Q: What does r²SCAN+rVV10 give for the reaction Si-F + HBr → Si-Br + HF of one molecule with one Si-F bond in fluorosilicate glass (SiOF) with 7% F (modelled as Si36F8O68) (at one 1.59 Å bond picked for a low transition state, with the attacked Si bonded to 1 F and 3 O, and the leaving F to 1 Si, in the product) (remark: the glass is a bond-switching model)?
A: The Si–Br distance (attacked atom to the molecule's Br) is 2.19 angstrom.